Crystal, System, Method, Remark, "Ga 2p3/2 BE (vs. E_vac of the adsorbate-free surface, one-point calibration to experiment) [eV]"
clean β-Ga2O3(010) surface, "surface Ga atom (bonded to 3 O, and to F of the adsorbate; 0.3 Å below the adsorbate-free surface's top heavy atom; one of 2 alike) beside reacted SiF4 (split into F3Si (on Ga and O) and F (on Ga)), θ = 0.73 nm⁻²", r2SCAN ΔSCF on r2SCAN+rVV10 geometries, "its lab check passed, but had no case like this; the surface is metastable, as it has a lower form; its calibration, in a metal, may not carry over; other products may be lower", 1123.61